Simulation summary

Compound  Case  Theory  Remark  ¹⁷O C_Q [MHz]  Quadrupole asymmetry parameter η
a-InGaZnO (In:Ga:Zn = 2:3:1)  O atom (bonded to 2 In and 1 Ga; 2.67 Å from the defect) at interstitial H (charge -1; as a hydroxyl; nearest metals Ga at 2.5 Å, In at 2.6 Å, In at 2.7 Å, In at 3.0 Å and In at 3.2 Å)  r2SCAN  such values missed their lab check; a learned potential made the glass; it may ionize in a larger cell; metals trap two of the electrons, and in HSE06 such forms are almost never as stable as charge +1  4.68  0.02